Calculated properties

## (2×1) Si(100) with H on every dimer atom, one each, etch step (*Si)Si(OH)3 + H2O2(g) → *Si(OH) + Si(OH)4(g) (H2O2 breaking the last Si-Si back bond; once the site has reacted with 2 H2O), 1.18 nm² supercell
rev-vdW-DF2//r2SCAN+rVV10 results
remark: not checked against measurements
adsorption energy of the reactant in the initial state, negative when bound: -0.47 eV
reaction energy at infinite separation of both reactants and products: -4.84 eV
reaction energy before product desorption, relative to the separated reactants: -5.46 eV
ΔE$_{des}$ of the gaseous product: 0.62 eV